Relaxed structures from a DFT study of Si on B's site at the perfect screw dislocation in BN (F-43m)

They can include metastable forms and reference structures, such as a clean host or a free molecule. Learned potentials proposed many of the starting structures, and made any amorphous part.

The defect in the perfect supercell (B287N288Si, charge -1), relaxed in r2SCAN:
576
Lattice="13.2641 -12.5055 0 13.2641 12.5055 0 0 0 10.2107" pbc="T T T"
N 13.265 -10.942 0.001
B 14.739 -10.422 0
N 10.316 -8.857 0.002
B 11.79 -8.336 0.001
N 7.369 -6.773 0.001
N 11.789 -6.774 -0.001
B 8.842 -6.253 0.001
B 17.674 -6.259 0.001
N 8.842 -4.69 0
N 17.662 -4.689 0.005
B 5.897 -4.169 0.001
B 10.315 -4.17 -0.001
B 19.112 -4.165 0.024
N 5.897 -2.606 0
N 19.151 -2.599 0.002
N 23.588 -2.602 0.006
B 2.951 -2.085 0.001
B 7.37 -2.086 -0.001
B 16.205 -2.082 -0.001
B 20.614 -2.039 0.031
N 2.95 -0.522 0.001
N 16.208 -0.52 0
N 20.624 -0.499 0.014
N 25.059 -0.518 0.004
B 0.005 0.001 0.003
B 4.423 -0.002 0
B 17.68 0.005 0.002
B 22.108 0.013 0.009
N 17.683 1.566 0.002
N 22.106 1.569 0.004
B 14.738 2.084 0
B 19.156 2.09 0.004
B 23.582 2.088 0.003
N 14.739 3.647 0
N 19.158 3.65 0.002
B 11.795 4.162 0
B 16.212 4.169 0.001
B 20.632 4.171 0.002
N 11.796 5.728 0.001
N 16.214 5.732 0.002
B 8.86 6.207 0.021
B 13.272 6.25 0.002
B 17.687 6.253 0.002
N 13.273 7.815 0.003
N 17.688 7.816 0.001
B 10.368 8.337 0.026
B 14.746 8.337 0.003
N 14.743 9.9 0.002
B 11.804 10.426 0.006
N 8.904 7.776 0.096
B 12.528 -10.421 1.278
N 12.526 -8.858 1.277
N 16.948 -8.859 1.274
B 9.579 -8.336 1.278
B 13.999 -8.338 1.276
N 9.579 -6.774 1.277
N 13.998 -6.775 1.275
N 18.42 -6.775 1.272
B 6.632 -6.252 1.278
B 11.052 -6.253 1.276
B 15.469 -6.254 1.275
N 6.633 -4.69 1.277
N 11.051 -4.691 1.275
N 15.466 -4.69 1.276
N 19.892 -4.69 1.277
B 8.106 -4.17 1.276
B 12.524 -4.17 1.275
B 16.931 -4.167 1.28
B 21.369 -4.166 1.324
N 3.688 -2.606 1.277
N 8.106 -2.607 1.275
N 12.525 -2.607 1.274
N 16.941 -2.603 1.277
N 21.369 -2.599 1.283
B 5.16 -2.085 1.277
B 9.579 -2.087 1.275
B 13.997 -2.085 1.275
B 18.411 -2.076 1.283
B 22.849 -2.077 1.286
N 0.74 -0.521 1.279
N 5.16 -0.523 1.276
N 9.58 -0.524 1.274
N 13.999 -0.522 1.275
N 18.417 -0.516 1.28
N 22.844 -0.518 1.281
B 2.214 0 1.277
B 6.633 -0.003 1.275
B 11.054 -0.004 1.274
B 15.471 0.001 1.276
B 19.888 0.016 1.287
B 24.321 0.003 1.281
N 2.212 1.563 1.276
N 6.633 1.56 1.274
N 11.055 1.558 1.274
N 15.473 1.563 1.276
N 19.892 1.572 1.282
N 24.318 1.564 1.279
B 3.685 2.082 1.275
B 8.107 2.078 1.274
B 12.528 2.081 1.275
B 16.946 2.086 1.278
B 21.368 2.09 1.281
N 8.108 3.641 1.274
N 12.53 3.644 1.276
N 16.948 3.649 1.278
N 21.369 3.65 1.279
B 5.157 4.165 1.274
B 9.587 4.152 1.28
B 14.004 4.167 1.277
B 18.422 4.171 1.279
N 9.591 5.712 1.285
N 14.005 5.73 1.278
N 18.423 5.733 1.278
B 6.628 6.247 1.278
B 11.067 6.244 1.281
B 15.479 6.253 1.278
N 11.078 7.814 1.289
N 15.48 7.816 1.278
B 12.546 8.337 1.286
B 16.953 8.337 1.278
N 12.535 9.901 1.281
B 14.008 10.422 1.279
N 16.209 -6.774 2.55
N 5.896 3.646 2.549
B 7.37 4.163 2.55
N 7.37 5.729 2.55
N 13.265 -10.942 2.554
B 14.738 -10.422 2.553
N 10.315 -8.858 2.554
N 14.737 -8.859 2.551
B 11.789 -8.337 2.553
B 16.21 -8.338 2.551
N 7.368 -6.773 2.554
N 11.788 -6.775 2.552
B 8.842 -6.253 2.553
B 13.261 -6.254 2.551
B 17.681 -6.254 2.55
N 8.842 -4.691 2.552
N 13.259 -4.691 2.551
N 17.679 -4.689 2.55
B 5.897 -4.169 2.553
B 10.315 -4.17 2.552
B 14.73 -4.169 2.551
B 19.15 -4.166 2.556
N 5.897 -2.606 2.553
N 10.315 -2.608 2.551
N 14.733 -2.605 2.551
N 19.154 -2.602 2.554
N 23.584 -2.605 2.557
B 2.952 -2.084 2.554
B 7.37 -2.086 2.552
B 11.788 -2.087 2.551
B 16.205 -2.082 2.553
B 20.627 -2.076 2.561
N 2.95 -0.521 2.553
N 7.37 -0.524 2.551
N 11.79 -0.524 2.55
N 16.207 -0.519 2.553
N 20.629 -0.515 2.558
N 25.056 -0.521 2.556
B 0.003 0.001 2.555
B 4.423 -0.001 2.552
B 8.843 -0.004 2.551
B 13.263 -0.002 2.551
B 17.68 0.004 2.555
B 22.105 0.004 2.558
N 4.423 1.562 2.551
N 8.844 1.558 2.55
N 13.264 1.561 2.551
N 17.682 1.566 2.555
N 22.105 1.565 2.556
B 5.896 2.081 2.55
B 10.319 2.076 2.552
B 14.737 2.084 2.553
B 19.156 2.09 2.557
B 23.58 2.086 2.556
N 10.321 3.638 2.553
N 14.739 3.647 2.553
N 19.158 3.651 2.556
B 11.795 4.162 2.553
B 16.213 4.169 2.554
B 20.632 4.171 2.555
N 11.797 5.727 2.555
N 16.214 5.732 2.554
B 8.845 6.244 2.557
B 13.272 6.25 2.555
B 17.687 6.254 2.554
N 8.846 7.815 2.568
N 13.275 7.815 2.557
N 17.689 7.816 2.554
B 10.327 8.339 2.561
B 14.747 8.337 2.556
N 14.743 9.9 2.555
B 11.796 10.423 2.557
B 12.527 -10.421 3.83
N 12.526 -8.859 3.829
N 16.948 -8.859 3.826
B 9.578 -8.337 3.83
B 14 -8.338 3.828
N 9.578 -6.774 3.829
N 13.998 -6.775 3.827
N 18.42 -6.775 3.825
B 6.632 -6.252 3.83
B 11.051 -6.254 3.829
B 15.47 -6.253 3.826
N 6.633 -4.69 3.83
N 11.051 -4.691 3.828
N 15.469 -4.69 3.826
N 19.893 -4.689 3.826
B 8.106 -4.17 3.829
B 12.523 -4.17 3.827
B 16.94 -4.167 3.826
B 21.369 -4.168 3.829
N 3.688 -2.606 3.83
N 8.106 -2.607 3.828
N 12.524 -2.607 3.827
N 16.943 -2.604 3.827
N 21.368 -2.603 3.831
B 5.161 -2.085 3.829
B 9.579 -2.087 3.827
B 13.996 -2.084 3.827
B 18.414 -2.08 3.829
B 22.844 -2.082 3.832
N 0.739 -0.521 3.831
N 5.16 -0.522 3.828
N 9.58 -0.525 3.827
N 13.998 -0.522 3.827
N 18.418 -0.518 3.83
N 22.843 -0.52 3.833
B 2.213 0 3.829
B 6.633 -0.003 3.827
B 11.054 -0.005 3.827
B 15.471 0.001 3.828
B 19.891 0.006 3.832
B 24.319 0.001 3.832
N 2.212 1.563 3.829
N 6.633 1.56 3.826
N 11.055 1.557 3.827
N 15.473 1.564 3.829
N 19.893 1.567 3.832
N 24.317 1.563 3.831
B 3.685 2.083 3.828
B 8.107 2.079 3.826
B 12.529 2.08 3.828
B 16.946 2.087 3.83
B 21.368 2.087 3.832
N 8.107 3.643 3.825
N 12.531 3.643 3.828
N 16.948 3.649 3.83
N 21.368 3.649 3.831
B 5.157 4.166 3.825
B 9.583 4.159 3.826
B 14.004 4.166 3.829
B 18.421 4.172 3.831
N 9.584 5.725 3.827
N 14.006 5.729 3.83
N 18.423 5.733 3.831
B 11.06 6.248 3.829
B 6.629 6.25 3.825
B 15.48 6.252 3.831
N 11.061 7.814 3.831
N 15.482 7.816 3.831
B 12.537 8.336 3.831
B 16.953 8.337 3.831
N 12.532 9.9 3.832
B 14.006 10.422 3.832
N 13.264 -10.943 5.106
B 14.738 -10.422 5.105
N 10.315 -8.858 5.107
N 14.737 -8.859 5.104
B 11.789 -8.337 5.105
B 16.21 -8.339 5.102
N 7.369 -6.773 5.107
N 11.788 -6.775 5.104
N 16.208 -6.774 5.101
B 8.842 -6.253 5.106
B 13.26 -6.254 5.103
B 17.68 -6.254 5.1
N 8.842 -4.691 5.105
N 13.259 -4.691 5.102
N 17.678 -4.689 5.1
B 5.897 -4.169 5.106
B 10.315 -4.17 5.104
B 14.73 -4.169 5.101
B 19.149 -4.167 5.096
N 5.897 -2.606 5.105
N 10.315 -2.608 5.104
N 14.732 -2.605 5.102
N 19.154 -2.603 5.104
N 23.583 -2.606 5.108
B 2.952 -2.084 5.106
B 7.37 -2.086 5.104
B 11.788 -2.087 5.103
B 16.204 -2.082 5.102
B 20.627 -2.078 5.101
N 2.95 -0.522 5.106
N 7.37 -0.524 5.104
N 11.79 -0.524 5.103
N 16.207 -0.519 5.104
N 20.629 -0.517 5.107
N 25.056 -0.521 5.108
B 0.002 0 5.107
B 4.423 -0.001 5.105
B 8.843 -0.005 5.103
B 13.262 -0.002 5.104
B 17.679 0.004 5.105
B 22.105 0.003 5.107
N 4.422 1.562 5.103
N 8.844 1.558 5.102
N 13.264 1.561 5.104
N 17.682 1.566 5.106
N 22.105 1.564 5.108
B 5.896 2.081 5.102
B 10.319 2.075 5.102
B 14.737 2.083 5.105
B 19.156 2.09 5.106
B 23.58 2.085 5.107
N 5.895 3.645 5.101
N 10.321 3.637 5.1
N 14.739 3.646 5.106
N 19.158 3.651 5.107
B 7.369 4.162 5.101
B 11.795 4.161 5.103
B 16.212 4.169 5.107
B 20.632 4.171 5.107
N 7.369 5.728 5.101
N 11.797 5.726 5.103
N 16.214 5.732 5.107
B 8.844 6.242 5.096
B 13.272 6.25 5.105
B 17.687 6.254 5.107
N 8.844 7.812 5.09
N 13.274 7.814 5.105
N 17.688 7.816 5.107
B 10.325 8.336 5.1
B 14.746 8.336 5.106
N 14.742 9.9 5.107
B 11.795 10.422 5.108
B 21.366 -4.169 6.333
B 12.528 -10.421 6.383
N 12.526 -8.859 6.382
N 16.947 -8.86 6.378
B 9.579 -8.336 6.383
B 13.999 -8.338 6.38
N 9.578 -6.774 6.382
N 13.997 -6.775 6.379
N 18.419 -6.776 6.376
B 6.632 -6.252 6.383
B 11.051 -6.253 6.381
B 15.468 -6.254 6.377
N 6.633 -4.69 6.382
N 11.051 -4.691 6.38
N 15.464 -4.69 6.375
N 19.89 -4.692 6.375
B 8.106 -4.17 6.381
B 12.523 -4.17 6.379
B 16.93 -4.168 6.371
N 3.687 -2.606 6.383
N 8.106 -2.607 6.381
N 12.524 -2.607 6.379
N 16.94 -2.603 6.377
N 21.368 -2.603 6.38
B 5.16 -2.086 6.382
B 9.579 -2.087 6.38
B 13.997 -2.085 6.379
B 18.41 -2.077 6.374
B 22.847 -2.08 6.38
N 0.74 -0.521 6.383
N 5.16 -0.523 6.381
N 9.58 -0.525 6.38
N 13.999 -0.522 6.38
N 18.416 -0.517 6.38
N 22.843 -0.52 6.385
B 2.213 -0.001 6.382
B 6.633 -0.004 6.38
B 11.054 -0.004 6.38
B 15.471 0.001 6.381
B 19.888 0.014 6.377
B 24.32 0.002 6.384
N 2.211 1.562 6.381
N 6.633 1.559 6.379
N 11.055 1.558 6.379
N 15.473 1.563 6.382
N 19.892 1.57 6.381
N 24.317 1.563 6.384
B 3.685 2.082 6.38
B 8.107 2.077 6.378
B 12.528 2.08 6.38
B 16.946 2.086 6.382
B 21.368 2.089 6.383
N 8.107 3.639 6.377
N 12.53 3.643 6.381
N 16.948 3.648 6.383
N 21.369 3.649 6.383
B 5.156 4.164 6.377
B 9.586 4.15 6.373
B 14.004 4.166 6.382
B 18.422 4.171 6.383
N 9.589 5.709 6.369
N 14.005 5.73 6.383
N 18.423 5.732 6.383
B 6.626 6.245 6.372
B 11.066 6.242 6.377
B 15.479 6.252 6.383
N 11.075 7.811 6.373
N 15.48 7.815 6.383
B 12.545 8.335 6.378
B 16.952 8.337 6.383
N 12.533 9.899 6.383
B 14.007 10.421 6.383
B 17.673 -6.26 7.648
N 17.661 -4.69 7.643
B 19.109 -4.167 7.627
B 20.614 -2.042 7.633
B 8.859 6.202 7.632
N 8.9 7.771 7.562
B 10.365 8.336 7.637
N 13.265 -10.942 7.659
B 14.738 -10.422 7.657
N 10.316 -8.857 7.659
N 14.736 -8.859 7.656
B 11.79 -8.337 7.658
B 16.208 -8.341 7.655
N 7.369 -6.773 7.659
N 11.788 -6.774 7.657
N 16.205 -6.776 7.653
B 8.842 -6.253 7.659
B 13.261 -6.253 7.656
N 8.842 -4.691 7.658
N 13.26 -4.69 7.655
B 5.897 -4.169 7.659
B 10.315 -4.17 7.657
B 14.73 -4.168 7.654
N 5.897 -2.607 7.658
N 10.316 -2.608 7.656
N 14.733 -2.606 7.655
N 19.15 -2.601 7.655
N 23.585 -2.604 7.659
B 2.951 -2.085 7.659
B 7.37 -2.086 7.657
B 11.789 -2.087 7.656
B 16.204 -2.082 7.655
N 2.95 -0.522 7.658
N 7.37 -0.524 7.656
N 11.79 -0.524 7.656
N 16.208 -0.52 7.657
N 20.624 -0.501 7.652
N 25.058 -0.52 7.661
B 0.004 0.001 7.66
B 4.423 -0.002 7.657
B 8.843 -0.005 7.656
B 13.263 -0.002 7.657
B 17.68 0.004 7.657
B 22.108 0.012 7.657
N 4.422 1.56 7.656
N 8.844 1.558 7.655
N 13.264 1.561 7.657
N 17.683 1.565 7.659
N 22.106 1.568 7.66
B 5.895 2.078 7.655
B 10.319 2.076 7.655
B 14.737 2.083 7.658
B 19.156 2.089 7.659
B 23.582 2.088 7.66
N 5.894 3.641 7.654
N 10.32 3.639 7.655
N 14.739 3.646 7.659
N 19.158 3.65 7.66
B 7.368 4.154 7.652
B 11.794 4.161 7.657
B 16.212 4.169 7.659
B 20.632 4.17 7.66
N 7.367 5.723 7.651
N 11.795 5.727 7.657
N 16.214 5.731 7.66
B 13.271 6.25 7.659
B 17.687 6.253 7.66
N 13.272 7.814 7.659
N 17.688 7.816 7.659
B 14.745 8.336 7.66
N 14.742 9.9 7.66
B 11.802 10.425 7.659
B 12.53 -10.419 8.935
N 12.527 -8.857 8.934
N 16.944 -8.864 8.931
B 9.579 -8.336 8.936
B 14 -8.337 8.933
N 9.579 -6.774 8.935
N 13.998 -6.774 8.932
N 18.407 -6.791 8.929
B 6.632 -6.252 8.936
B 11.052 -6.253 8.934
B 15.469 -6.254 8.931
N 6.633 -4.69 8.935
N 11.051 -4.691 8.933
N 15.467 -4.69 8.931
N 19.78 -4.728 8.929
B 8.106 -4.17 8.934
B 12.524 -4.17 8.932
B 16.931 -4.166 8.931
Si 21.369 -4.168 8.935
N 3.687 -2.606 8.935
N 8.106 -2.607 8.933
N 12.525 -2.607 8.932
N 16.942 -2.604 8.932
N 21.367 -2.484 8.938
B 5.16 -2.086 8.934
B 9.579 -2.087 8.933
B 13.997 -2.084 8.932
B 18.409 -2.076 8.934
B 22.876 -2.043 8.938
N 0.74 -0.521 8.936
N 5.16 -0.523 8.934
N 9.58 -0.525 8.932
N 13.999 -0.522 8.933
N 18.418 -0.517 8.935
N 22.855 -0.502 8.939
B 2.213 -0.001 8.935
B 6.633 -0.003 8.933
B 11.054 -0.004 8.932
B 15.471 0.001 8.934
B 19.887 0.014 8.937
B 24.327 0.012 8.938
N 2.211 1.561 8.934
N 6.633 1.559 8.932
N 11.055 1.558 8.932
N 15.474 1.563 8.934
N 19.893 1.569 8.937
N 24.321 1.569 8.937
B 3.683 2.08 8.933
B 8.107 2.077 8.931
B 12.528 2.08 8.933
B 16.946 2.086 8.936
B 21.368 2.089 8.938
N 8.107 3.641 8.931
N 12.53 3.644 8.934
N 16.948 3.648 8.936
N 21.369 3.649 8.937
B 5.15 4.154 8.93
B 9.585 4.153 8.932
B 14.004 4.166 8.935
B 18.422 4.171 8.936
N 9.586 5.722 8.932
N 14.005 5.73 8.935
N 18.423 5.732 8.936
B 6.603 6.208 8.93
B 11.066 6.244 8.935
B 15.479 6.252 8.936
N 11.064 7.812 8.936
N 15.48 7.815 8.936
B 12.543 8.336 8.937
B 16.952 8.337 8.936
N 12.533 9.9 8.937
B 14.008 10.422 8.937
N 14.737 -8.859 10.21
B 16.208 -8.34 10.209
N 16.206 -6.776 10.208
B 13.261 -6.253 10.209
N 13.26 -4.69 10.209
B 14.731 -4.168 10.209
N 10.316 -2.608 10.209
N 14.734 -2.605 10.209
B 11.789 -2.086 10.209
N 7.37 -0.524 10.209
N 11.79 -0.524 10.209
B 8.844 -0.004 10.209
B 13.263 -0.002 10.209
N 4.422 1.561 10.209
N 8.844 1.558 10.208
N 13.264 1.561 10.21
B 5.895 2.079 10.208
B 10.319 2.077 10.209
N 5.894 3.643 10.207
N 10.32 3.64 10.209
B 7.369 4.156 10.209
N 7.369 5.726 10.209
